We ran HSE06-D3(BJ)//r2SCAN+rVV10 on the reaction O-H* + Hf(NMe2)4 → O-Hf(NMe2)3* + HNMe2 (Hf(NMe2)4 = tetrakis(dimethylamido)hafnium) at a full inhibitor layer of methanesulfonic acid (bound by MeSO3H + OH* → CH3SO3* + H2O; 3.4 per nm²) on amorphous SiO₂ with 4.1 OH/nm² (1.45 nm² supercell) (remark: not checked against measurements; from a constrained structure, not a true saddle; one patch of a glass that a learned potential made; the slab has a lower form) and found that its TS energy relative to separated reactants is 0.98 eV and its activation barrier from the adsorbed state is 1.86 eV.
When the reaction [C4H7O2]* + HfCl4 → Cl* + [C4H7O2]HfCl3 at a full inhibitor layer of butanoic acid (bound by nPrCOOH + NH2* → C4H7O2* + NH3; 4.3 per nm²) on a-Si₃N₄ slab terminated by NH₂ (4.3 nm⁻²) and NH (4.3 nm⁻²) (1.16 nm² supercell) is calculated with optB88-vdW//r2SCAN+rVV10 (remark: not checked against measurements; a higher saddle may lie on the way; an unconfirmed saddle; its edge-sharing tetrahedra may be unusually reactive; one patch of a glass that a learned potential made; the slab has a lower form), the TS energy relative to separated reactants is 1.71 eV and the activation barrier from the adsorbed state is 2.87 eV.
When the reaction [C5H7O2]* + MoCl5 → Cl* + [C5H7O2]MoCl4* at a full inhibitor layer of acetylacetone (enol) (bound by Hacac → C5H7O2* + ½ H2; 2.5 per nm²) on bare Ru(0001) (1.57 nm² cell) is calculated with rev-vdW-DF2//r2SCAN+rVV10 (remark: not checked against measurements; from a constrained structure, not a true saddle; the top may be a constrained point on the way into the layer), the TS energy relative to separated reactants is -0.97 eV.